{"compound": "a free-standing (101) film of 8 cation layers cut from polar orthorhombic (Pca21) ZrO2", "system": "polar axis c, with 4 H2O taken up on each face and 1 × (H⁺ taken off on the positive face and H⁺ added on the negative face) per 37 Å² cell", "method": "r2SCAN+rVV10", "remark": "not checked against measurements; some molecules are loosely bound and turn easily; sensitive to the arrangement of H", "vacuum-level shift on going from the negatively to the positively polarised face [eV]": 1.16}
{"compound": "freestanding Hf0.5Zr0.5O2 membrane with (001) faces and 4 cation layers, derived from the polar oIII polymorph (Pca2_1)", "system": "polar c axis, layer-by-layer Hf/Zr ordering, 2 adsorbed H2O per face per 26 Å² surface unit cell", "method": "LDA on r2SCAN+rVV10 geometries", "remark": "not checked against measurements; it may have no barrier to the lower form; sensitive to the arrangement of H; only metastable", "vacuum-level shift on going from the negatively to the positively polarised face [eV]": -0.46}
{"compound": "freestanding HfO2 membrane with (011) faces and 12 cation layers, derived from the polar oIII polymorph (Pca2_1)", "system": "bare slab, polar direction along c", "method": "PBEsol on r2SCAN+rVV10 geometries", "remark": "not checked against measurements; it may have no barrier to the lower form; only metastable", "vacuum-level shift on going from the negatively to the positively polarised face [eV]": -3.19}
{"compound": "a free-standing (0001) film of 6 cation layers cut from wurtzite (P63mc) GaN", "system": "2×2 cell, with 1 × (OH⁻ added on the positive face and H⁺ added on the negative face) per 35 Å² cell", "method": "r2SCAN on r2SCAN+rVV10 geometries", "remark": "not checked against measurements; unsure, as the film's gap is nearly or fully closed in r2SCAN+rVV10; without spin, though a triplet is lower in r2SCAN+rVV10; it may have no barrier to the lower form; sensitive to the arrangement of H; only metastable", "vacuum-level shift on going from the negatively to the positively polarised face [eV]": -2.36}